DFT results

When electrons in MgZn2P2 in P-3m1 is calculated with r2SCAN + spin-orbit coupling (remark: The undoped crystal's own electrons and holes change the coefficient by 10 μV/K or more up to 10¹⁸ per cm³ at 900 K, and the second set's often at heavier doping and lower temperature too. Those values hang on the gap, and on giving electrons and holes the same relaxation time. r2SCAN usually makes a gap too narrow. HSE06 gives these bands a gap of 1.22 eV), the maximum S²σ/τ at 300 K is 19 ×10¹⁰ W/(m K² s), the maximum S²σ/τ at 600 K is 56 ×10¹⁰ W/(m K² s) and the maximum S²σ/τ at 900 K is 99 ×10¹⁰ W/(m K² s).
When p-type conduction in orthorhombic stannous oxide in Pbcm is calculated with HSE06 + spin-orbit coupling, the maximum S²σ/τ at 300 K is 23 ×10¹⁰ W/(m K² s), the maximum S²σ/τ at 600 K is 51 ×10¹⁰ W/(m K² s) and the maximum S²σ/τ at 900 K is 74 ×10¹⁰ W/(m K² s).
When p-type conduction in half-Heusler zirconium nickel tin is calculated with HSE06 + spin-orbit coupling, the maximum S²σ/τ at 300 K is 17 ×10¹⁰ W/(m K² s), the maximum S²σ/τ at 600 K is 40 ×10¹⁰ W/(m K² s) and the maximum S²σ/τ at 900 K is 67 ×10¹⁰ W/(m K² s).
We ran HSE06 + spin-orbit coupling on p-type conduction in rhombohedral Ag₂ZrTeO₆ in R3̄ and found that its maximum S²σ/τ at 300 K is 18 ×10¹⁰ W/(m K² s), its maximum S²σ/τ at 600 K is 23 ×10¹⁰ W/(m K² s) and its maximum S²σ/τ at 900 K is 23 ×10¹⁰ W/(m K² s).
We ran HSE06 + spin-orbit coupling on negative charge carriers (e⁻) in trigonal Ca₃TeSe₂ in P3̄m1 and found that its maximum S²σ/τ at 300 K is 10 ×10¹⁰ W/(m K² s), its maximum S²σ/τ at 600 K is 28 ×10¹⁰ W/(m K² s) and its maximum S²σ/τ at 900 K is 52 ×10¹⁰ W/(m K² s).
We ran HSE06 + spin-orbit coupling on holes in BaYAgTe3 in Cmcm and found that its maximum S²σ/τ at 300 K for abs(S) ≥ 100 μV/K is 2.7 ×10¹⁰ W/(m K² s).
We ran r2SCAN + spin-orbit coupling on negative charge carriers (e⁻) in orthorhombic CaSn₂Se₃ in Immm (remark: The undoped crystal's own electrons and holes change the coefficient by 10 μV/K or more up to 10¹⁸ per cm³ at 600 K and up to 10¹⁹ at 900 K, and the second set's often at heavier doping and lower temperature too. Those values hang on the gap, and on giving electrons and holes the same relaxation time. r2SCAN usually makes a gap too narrow. HSE06 gives these bands a gap of 0.72 eV) and found that its maximum S²σ/τ at 300 K for abs(S) ≥ 100 μV/K is 14 ×10¹⁰ W/(m K² s).
When electrons in K2Pb(OH)6 in R-3 is calculated with HSE06 + spin-orbit coupling, the maximum S²σ/τ at 300 K is 2.9 ×10¹⁰ W/(m K² s), the maximum S²σ/τ at 600 K is 7.9 ×10¹⁰ W/(m K² s) and the maximum S²σ/τ at 900 K is 14 ×10¹⁰ W/(m K² s).
We ran DFT-HSE06 on negative charge carriers (e⁻) in glaserite-type K₃HoV₂O₈ and found that its maximum S²σ/τ at 300 K is 10 ×10¹⁰ W/(m K² s), its maximum S²σ/τ at 600 K is 23 ×10¹⁰ W/(m K² s) and its maximum S²σ/τ at 900 K is 31 ×10¹⁰ W/(m K² s).
We ran HSE06 + spin-orbit coupling on p-type conduction in orthorhombic yttrium sesquisulfide in Pnma and found that its maximum S²σ/τ at 300 K is 5.7 ×10¹⁰ W/(m K² s), its maximum S²σ/τ at 600 K is 13 ×10¹⁰ W/(m K² s) and its maximum S²σ/τ at 900 K is 18 ×10¹⁰ W/(m K² s).
When p-type conduction in monoclinic OsPS in P2₁/c is calculated with HSE06 + spin-orbit coupling, the maximum S²σ/τ at 300 K is 32 ×10¹⁰ W/(m K² s), the maximum S²σ/τ at 600 K is 56 ×10¹⁰ W/(m K² s) and the maximum S²σ/τ at 900 K is 66 ×10¹⁰ W/(m K² s).
We ran r2SCAN + spin-orbit coupling on p-type conduction in monoclinic sodium triphosphate in C2/c (remark: The holes are so heavy that they may hop rather than move in bands, which the calculation assumes) and found that its maximum S²σ/τ at 300 K is 9.1 ×10¹⁰ W/(m K² s), its maximum S²σ/τ at 600 K is 9.5 ×10¹⁰ W/(m K² s) and its maximum S²σ/τ at 900 K is 8.2 ×10¹⁰ W/(m K² s).
We ran HSE06 + spin-orbit coupling on p-type conduction in orthorhombic ordered Hf₀.₅Zr₀.₅O₂ in Cmmm and found that its maximum S²σ/τ at 300 K is 5.7 ×10¹⁰ W/(m K² s), its maximum S²σ/τ at 600 K is 15 ×10¹⁰ W/(m K² s) and its maximum S²σ/τ at 900 K is 31 ×10¹⁰ W/(m K² s).
We ran HSE06 + spin-orbit coupling on electrons in Sr4(CN2)N2 in Pnma and found that its maximum S²σ/τ at 300 K is 2.7 ×10¹⁰ W/(m K² s), its maximum S²σ/τ at 600 K is 7.4 ×10¹⁰ W/(m K² s) and its maximum S²σ/τ at 900 K is 12 ×10¹⁰ W/(m K² s).
We ran HSE06 + spin-orbit coupling on electrons in tetragonal LaOF in P4/nmm and found that its maximum S²σ/τ at 300 K is 35 ×10¹⁰ W/(m K² s), its maximum S²σ/τ at 600 K is 59 ×10¹⁰ W/(m K² s) and its maximum S²σ/τ at 900 K is 76 ×10¹⁰ W/(m K² s).
When negative charge carriers (e⁻) in tetragonal germanium monosulfide in P4/nmm is calculated with HSE06 + spin-orbit coupling, the maximum S²σ/τ at 300 K for abs(S) ≥ 100 μV/K is 56 ×10¹⁰ W/(m K² s).
When p-type conduction in CuAu-ordered Ga₀.₅Al₀.₅As in P4̄m2 is calculated with r2SCAN + spin-orbit coupling, the maximum S²σ/τ at 300 K is 9.3 ×10¹⁰ W/(m K² s), the maximum S²σ/τ at 600 K is 35 ×10¹⁰ W/(m K² s) and the maximum S²σ/τ at 900 K is 69 ×10¹⁰ W/(m K² s).
When p-type conduction in cubic lithium hexahydridoplatinate(IV) in Fm3̄m is calculated with HSE06 + spin-orbit coupling, the maximum S²σ/τ at 300 K is 62 ×10¹⁰ W/(m K² s), the maximum S²σ/τ at 600 K is 110 ×10¹⁰ W/(m K² s) and the maximum S²σ/τ at 900 K is 130 ×10¹⁰ W/(m K² s).
When negative charge carriers (e⁻) in tetragonal Ag₂BeGeO₄ in I4̄ is calculated with HSE06 + spin-orbit coupling, the maximum S²σ/τ at 300 K is 2.4 ×10¹⁰ W/(m K² s), the maximum S²σ/τ at 600 K is 6.8 ×10¹⁰ W/(m K² s) and the maximum S²σ/τ at 900 K is 12 ×10¹⁰ W/(m K² s).
When p-type conduction in pseudocubic Si₃P₄ in P4̄3m is calculated with r2SCAN + spin-orbit coupling (remark: The undoped crystal's own electrons and holes change the coefficient by 10 μV/K or more up to 10¹⁸ per cm³ at 600 K and up to 10¹⁹ at 900 K, and the second set's often at heavier doping and lower temperature too. Those values hang on the gap, and on giving electrons and holes the same relaxation time. r2SCAN usually makes a gap too narrow. HSE06 gives these bands a gap of 1.02 eV), the maximum S²σ/τ at 300 K is 47 ×10¹⁰ W/(m K² s), the maximum S²σ/τ at 600 K is 120 ×10¹⁰ W/(m K² s) and the maximum S²σ/τ at 900 K is 190 ×10¹⁰ W/(m K² s).
When negative charge carriers (e⁻) in monoclinic Ba₂SrGa₂As₄ in C2/m is calculated with r2SCAN + spin-orbit coupling (remark: The undoped crystal's own electrons and holes change the coefficient by 10 μV/K or more up to 10¹⁸ per cm³ at 300 K, up to 10¹⁹ at 600 K and up to 10²⁰ at 900 K, and the second set's often at heavier doping and lower temperature too. Those values hang on the gap, and on giving electrons and holes the same relaxation time. r2SCAN usually makes a gap too narrow. HSE06 gives these bands a gap of 0.44 eV), the maximum S²σ/τ at 300 K is 10 ×10¹⁰ W/(m K² s), the maximum S²σ/τ at 600 K is 24 ×10¹⁰ W/(m K² s) and the maximum S²σ/τ at 900 K is 31 ×10¹⁰ W/(m K² s).
We ran r2SCAN + spin-orbit coupling on negative charge carriers (e⁻) in monoclinic RuSbS in P2₁/c (remark: The undoped crystal's own electrons and holes change the coefficient by 10 μV/K or more up to 10¹⁹ per cm³ at 900 K, and the second set's often at heavier doping and lower temperature too. Those values hang on the gap, and on giving electrons and holes the same relaxation time. r2SCAN usually makes a gap too narrow. HSE06 gives these bands a gap of 1.49 eV) and found that its maximum S²σ/τ at 300 K is 19 ×10¹⁰ W/(m K² s), its maximum S²σ/τ at 600 K is 40 ×10¹⁰ W/(m K² s) and its maximum S²σ/τ at 900 K is 52 ×10¹⁰ W/(m K² s).
When negative charge carriers (e⁻) in tetragonal SmBi₂O₄Cl in P4/mmm is calculated with DFT-HSE06, the maximum S²σ/τ at 300 K is 2.4 ×10¹⁰ W/(m K² s), the maximum S²σ/τ at 600 K is 6.7 ×10¹⁰ W/(m K² s) and the maximum S²σ/τ at 900 K is 12 ×10¹⁰ W/(m K² s).
When negative charge carriers (e⁻) in monoclinic Cu₂HgSnSe₃S in Cm is calculated with HSE06 + spin-orbit coupling, the maximum S²σ/τ at 600 K for abs(S) ≥ 100 μV/K is 2.9 ×10¹⁰ W/(m K² s) and the maximum S²σ/τ at 900 K for abs(S) ≥ 100 μV/K is 5.8 ×10¹⁰ W/(m K² s).